Calculated properties

Compound  Space group  Case  Theory  Remark  Result
CoPtNi<sub>2</sub>  I-4m2, #119  neutral cobalt vacancy, 32 atoms per supercell, pure elements as reference  DFT (PBEsol)  -  formation energy 1.61 eV
Cr<sub>3</sub>PtAu<sub>4</sub>  Cmmm, #65  -  r2SCAN meta-GGA  not the ground state  formation energy -0.04 eV per atom
Li<sub>2</sub>HgSiSe<sub>4</sub>(1 0 0)  I-42m, #121  8.6 Å thin film  DFT-LDA  doubtful: it includes the strain energy of another functional's geometry  surface energy 0.68 J/m²
RbLiSnBr<sub>3</sub>Cl<sub>3</sub>  P1, #1  -  SevenNet-l3i5+D3(BJ) (machine-learned potential)  -  formation energy -1.44 eV per atom
Cd3Zn2TeSe4  Cm  -  DFT (PBEsol)  doubtful  hole mass (harmonic mean over directions) 0.155 m_e
VSn<sub>2</sub>(0001)  P6<sub>4</sub>22, #181  7.3 Å thin film  HSE06 hybrid DFT  doubtful: it includes the strain energy of another functional's geometry  surface energy 0.42 J/m²
L12 PdCu3  Pm-3m  In substituting for Cu, 1 in 24  HSE06 hybrid DFT  doubtful: it includes the strain energy of another functional's geometry  substitution energy -0.92 eV
YPd<sub>7</sub>  Fm-3m, #225  neutral palladium vacancy (next to 10 Pd and 2 Y), 32-atom supercell  r2SCAN+SOC  -  density of states within about 0.4 eV of the Fermi level 0.970 states/eV per atom